Calculated properties

At the r2SCAN+rVV10 level, the reaction Ge-Se + CH3OH → Ge-OCH3 + H-Se of one molecule with one Ge-Se bond in a-GeSe (mean over 3 typical bonds) (remark: this method missed its lab check on reaction energies; a learned potential made the glass; many such bonds gave no path; at some sites the search may have missed a lower form; at some sites it includes a lasting rearrangement of the glass) shows a reaction energy (from the free gas and the empty glass, negative if favourable) of 1.59 eV.
At the r2SCAN+rVV10 level, a ferroelectric Pca2_1 Hf₀.₅Zr₀.₅O₂(001) film sandwiched between Mo(110) electrodes under short-circuit conditions (8 cation planes thick, ordered alloy, bcc Mo strained to fit the film, abrupt single-domain model, polarization counted from cubic fluorite, with Pt in place of the metal of the electrode's first plane at its top interface, polarized toward the top interface) (remark: not checked against measurements; an electrode reconstructed) shows an out-of-plane electric field in the film (negative if it opposes the polarization) of 7.9 MV/cm.
According to harmonic transition-state theory on r2SCAN+rVV10//rev-vdW-DF2, the dissociation of adsorbed SiH₃Cl into adsorbed SiH₂Cl and adsorbed H on the Si-terminated (111) surface of CoSi₂ precovered with 3.4 ethylcyclopentadienyl (EtCp) per nm² (1.49 nm² cell) (remark: the same calculation in rev-vdW-DF2 missed its lab check on clean surfaces' barriers; the layer has a lower arrangement that the search missed; DFT didn't follow the whole path) has a log10 of the forward rate constant in s⁻¹ (200 °C) of -1.6, a log10 of the forward rate constant in s⁻¹ (300 °C) of 0.6, a log10 of the forward rate constant in s⁻¹ (400 °C) of 2.1 and a log10 of the reaction probability per collision from the gas (300 °C, if the layer doesn't block it) of -12.2.
At the HSE06+D3(BJ)//r2SCAN+rVV10 level, a 6-atom In cluster on monolayer 1T-PtSe2 (unreacted with the surface) (remark: the same calculation in r2SCAN+rVV10 missed its lab check; the program warned about an electronic state) shows an energy of the heaped or upright form less the flat-lying form of 0.58 eV.
According to ωB97M-V/SMD//B3LYP-D4 with 12 explicit outer waters, aqueous [WF(OH)5]²⁻ (octahedral, triplet) has a total intrinsic atomic orbital charge on the outer waters of -0.69 e.
At the LAK with a full core hole on r2SCAN geometries level, an O atom (neighbours Ga at 1.81 Å (which has 4 O), Ga at 1.95 Å (5 O), Zn at 2.08 Å (5 O)) in amorphous In-Ga-Zn-O (In:Ga:Zn = 2:2:1) (defect-free, quenched sample 6, 1 eV broadening, energy scale calibrated to ZnO's measured peak) (remark: such values missed their lab check; a learned potential made the glass) shows an onset of the O K-edge absorption (where the cross-section reaches 0.25 Mb) of 532.25 eV, a centroid of the O K-edge absorption (over 528 to 548 eV) of 538.55 eV, a peak energy of the O K-edge absorption (1st of 3 peaks) of 534.5 eV, a peak energy of the O K-edge absorption (2nd of 3 peaks) of 537.4 eV and a peak energy of the O K-edge absorption (3rd of 3 peaks) of 542.4 eV.
According to harmonic transition-state theory on rev-vdW-DF2, Al(CH₃)₃(a) → Al(CH₃)₂(a) + CH₃(a) on oxygen-precovered molybdenum (110) at 6.2 O nm⁻² (1.12 nm² cell) (remark: this method missed its lab check on clean surfaces' barriers; may be too fast, as any rise to the separated fragments isn't counted) has a log10 of the reaction probability per collision from the gas (300 °C, if the layer doesn't block it) of 0.0.
At the DFT-PBEsol level, the band of the symmetric C-H stretch of CH3 bonded to C (mixed with the symmetric C-H stretch of CH2 bonded to C and N; 2 modes per cell) at the reacting site after the step O-SiMe3* + SiH2(NEt2)2 → O-SiH2(NEt2)* + SiMe3(NEt2) (earlier: SiMe3(NMe2) binds at O-H and loses NMe2 as HNMe2) on α-cristobalite SiO₂(101) surface with 4.9 single silanol groups per nm² (1.6 nm² cell) (remark: such values missed their lab check in r2SCAN+rVV10; the product may have lower forms) shows a harmonic wavenumber (intensity-weighted mean) of 2952 cm-1.